Within r²SCAN+U and HSE06, FeZr3F15 [R-3c] is found to have a strongest infrared line of 471 cm-1, a strongest infrared line's intensity of 2507 km/mol, a total infrared intensity of 9628 km/mol and a highest polar longitudinal frequency of 662 cm-1.
Within r²SCAN+rVV10 and r²SCAN, AgIn3Se5 [P1] is found to have a strongest infrared line of 184 cm-1, a strongest infrared line's intensity of 224 km/mol, a total infrared intensity of 1421 km/mol and a highest polar longitudinal frequency of 243 cm-1.